DFT results

We ran r2SCAN on rhombohedral B4 C5 Ta6 Zr1 [R$\bar{3}$m] and found that its magnetization M is 0.00 μB/atom.

We ran DD-RSH-CAM with spin-orbit coupling on orthorhombic Al4 Ba1 S7 [Cmm2] and found that its computed bandgap is 4.15 eV.

We ran r2SCAN on orthorhombic F6 Hg1 Tl2 [Cmmm] and found that its volume is 19.5 Å³ per atom.

We ran r2SCAN+U fit to orders, Monte Carlo on TlMnF4 [C2/c] and found that its Curie temperature T$_C$ by total-energy mapping is 36 K.

We ran r2SCAN+D4 on orthorhombic Cl3 H1 Si1 [Pnma] and found that its formation energy from the elements is -1.13 eV/atom.

We ran r2SCAN+rVV10 on cubic Ni16 Si6 Ti7 [Fm$\bar{3}$m] and found that its volume is 11.9 Å³ per atom.

When rhombohedral Fe1 Mg2 O6 Os1 [R3] is calculated with r2SCAN, the volume is 10.4 Å³ per atom.

We ran r2SCAN+rVV10 on monoclinic I4 Nb3 Se2 [Cc] and found that its energy above the convex hull of competing phases is 79 meV atom⁻¹.